First-principles data

We ran HISS on triclinic C14H10Cl4FeO2S7 (P-1) and found that its magnetic moment is 0.1 μB per atom.
We ran AM05 on orthorhombic Nb2WVS8 (Cmmm) and found that its magnetic moment is 0.1 μB per atom.
We ran r²SCAN on rhombohedral Fe2Co2Ga (R-3m) and found that its magnetic moment is 1.7 μB per atom.
We ran BEEF-vdW on tetragonal Ti2WCr3 (P4/mmm) and found that its magnetic moment is 0.2 μB per atom.
We ran MN15-L on tetragonal TiPdNi2Ge2 (P4mm) and found that its magnetic moment is 0.3 μB per atom.
When hexagonal CoPtFe6 (P-6m2) is calculated with LAK (remark: not the ground state), the magnetic moment is 2.4 μB per atom.
When triclinic Co2NiIr2Al5 (P1) (Cm-type ordering) is calculated with HSEsol, the magnetic moment is 0.2 μB per atom.
When triclinic CuMnO2 (P-1) (+1% equibiaxial strain in (001)) is calculated with r²SCAN, the magnetic moment is 0.0 μB per atom.
We ran PBEsol+SOC on double perovskite Ba2DySbO6 and found that its magnetic moment is 0.5 μB per atom.
We ran WC on cubic ordered Zr0.5Ti0.5Co (Fm-3m) (-0.8% equibiaxial strain in (111)) and found that its magnetic moment is 0.4 μB per atom.
We ran r²SCAN on Na2AuCoO4 (Pm) (at 8 GPa) and found that its magnetic moment is 0.0 μB per atom.
When BaCrF6 (Fm-3m) is calculated with SCAN, the magnetic moment is 0.2 μB per atom.